Compound  Space group  System  Theory  Remark  Surface energy [J/m2]
rhombohedral Se4 Sn3 Sr1(11-23)  R3m, no. 160  -  DFT-r2SCAN  -  0.29
rhombohedral O3 Pb1 Sn1(10-11)  R-3, no. 148  -  r²SCAN+rVV10  may be polar  0.20
hexagonal Nb5 Si3(10-12)  P6_3/mcm, no. 193  -  DFT-r2SCAN  -  1.98
tetragonal Ag2 Cd1 Si1 Te4(101)  I-4, no. 82  -  r²SCAN+rVV10  -  0.38
hexagonal Mg1 Pd1 Tb1(10-10)  P-62m, no. 189  -  DFT-r2SCAN  -  1.13
monoclinic Ba1 Ga4 O7(11-1)  C2/c, no. 15  -  DFT-r2SCAN  perhaps lowered by a distortion  1.07
InSn2Br5  I4/mcm  (110) surface  r²SCAN+rVV10  -  0.25
rhombohedral Hg1 Rh4 Y3(11-20)  R-3m, no. 166  -  DFT-r2SCAN  -  1.37